| crystal | space group | case | theory | V/N [Å³/atom] |
|---|---|---|---|---|
| YScGa2O6 | P-3m1, trigonal | (10-10) in-plane biaxial strain of -3% | DFT (PBEsol) | 11 |
| CuSn3O4 | P4mm, tetragonal | external pressure of 1.5 GPa | DFT-LDA | 15 |